At the DFT (r2SCAN) level, ScBe<sub>2</sub>KF<sub>8</sub> [C2/m, No. 12] shows a mean Bader charge on potassium atoms of 0.93 e, a mean Bader charge on beryllium atoms of 1.78 e, a mean Bader charge on scandium atoms of 2.29 e and a mean Bader charge on fluorine atoms of -0.85 e. At the DFT (r2SCAN) level, FeTiScSi<sub>2</sub> [C2/m, No. 12] shows a mean Bader charge on scandium atoms of 1.54 e, a mean Bader charge on titanium atoms of 1.26 e, a mean Bader charge on iron atoms of -0.69 e and a mean Bader charge on silicon atoms of -1.05 e. At the DFT (r2SCAN) level, Al<sub>2</sub>MnTi<sub>5</sub> [I4/mmm, No. 139] shows a mean Bader charge on titanium atoms of 0.73 e, a mean Bader charge on manganese atoms of -1.73 e and a mean Bader charge on aluminum atoms of -0.95 e. According to DFT (r2SCAN), BiAg<sub>4</sub>P<sub>10</sub> [R3m, No. 160] has a mean Bader charge on silver atoms of 0.14 e, a mean Bader charge on bismuth atoms of 0.61 e and a mean Bader charge on phosphorus atoms of -0.12 e. According to r2SCAN+rVV10, Y<sub>5</sub>Si<sub>2</sub>Sb<sub>2</sub> [Cmce, No. 64] has a mean Bader charge on yttrium atoms of 1.57 e, a mean Bader charge on silicon atoms of -2.09 e and a mean Bader charge on antimony atoms of -1.85 e. According to DFT (r2SCAN), glaserite-type Cr<sub>2</sub>NaK<sub>3</sub>O<sub>8</sub> has a mean Bader charge on potassium atoms of 0.88 e, a mean Bader charge on sodium atoms of 0.89 e, a mean Bader charge on chromium atoms of 2.17 e and a mean Bader charge on oxygen atoms of -0.98 e. At the DFT (r2SCAN) level, Sr2ScSbO6 [I4/m] shows a mean Bader charge on strontium atoms of 1.63 e, a mean Bader charge on scandium atoms of 2.11 e, a mean Bader charge on antimony atoms of 3.07 e and a mean Bader charge on oxygen atoms of -1.41 e. According to DFT (r2SCAN), Ag<sub>3</sub>MgSr<sub>3</sub> [C2/m, No. 12] has a mean Bader charge on strontium atoms of 1.27 e, a mean Bader charge on magnesium atoms of 1.05 e and a mean Bader charge on silver atoms of -1.62 e. At the DFT (r2SCAN) level, CaCm(PO<sub>4</sub>)<sub>2</sub> [P-1, No. 2] shows a mean Bader charge on calcium atoms of 1.68 e, a Bader partial charge averaged over Cm sites of 2.39 e, a mean Bader charge on phosphorus atoms of 3.88 e and a mean Bader charge on oxygen atoms of -1.48 e. At the DFT (r2SCAN) level, PdKCsH<sub>2</sub> [I4mm, No. 107] shows a mean Bader charge on cesium atoms of 0.73 e, a mean Bader charge on potassium atoms of 0.79 e, a mean Bader charge on palladium atoms of -0.53 e and a mean Bader charge on hydrogen atoms of -0.49 e. At the DFT (r2SCAN) level, Al<sub>2</sub>Zn<sub>2</sub>Sc [I4/mmm, No. 139] shows a mean Bader charge on scandium atoms of 1.56 e, a mean Bader charge on zinc atoms of -1.77 e and a mean Bader charge on aluminum atoms of 0.99 e. At the r2SCAN+rVV10 level, C<sub>24</sub>H<sub>26</sub>Cl<sub>2</sub>N<sub>4</sub>O<sub>12</sub> [P2/c, No. 13] shows a mean Bader charge on carbon atoms of 0.48 e, a mean Bader charge on hydrogen atoms of 0.41 e, a mean Bader charge on oxygen atoms of -1.26 e, a mean Bader charge on nitrogen atoms of -1.38 e and a mean Bader charge on chlorine atoms of -0.76 e.